Computed values

PBEsol+DMFT gives Ni<sub>3</sub>IrY<sub>2</sub> (R-3m) a largest lasting moment of a d shell in the paramagnet of 0.099 μB and a largest instantaneous moment of a d shell of 1.034 μB.
PBEsol+DMFT gives a neutral Pt-on-Co antisite (next to 2 Co, 8 Cu and 2 Pt) in Co2PtCu5 (Cmmm) (32-atom cell) a largest lasting moment of a d shell in the paramagnet of 1.658 μB and a largest instantaneous moment of a d shell of 1.848 μB.
PBEsol+DMFT gives an antimony dopant on a bismuth site in BiCoAsO<sub>5</sub> (P-1) (1-in-4 replacement) a largest lasting moment of a d shell in the paramagnet of 2.878 μB and a largest instantaneous moment of a d shell of 2.901 μB.
PBEsol+DMFT predicts that a neutral oxygen monovacancy (next to 2 Fe) in PbFe<sub>2</sub>Ba<sub>3</sub>O<sub>9</sub> (P-3m1) (30-atom host supercell) has a largest lasting moment of a d shell in the paramagnet of 4.339 μB and a largest instantaneous moment of a d shell of 4.415 μB.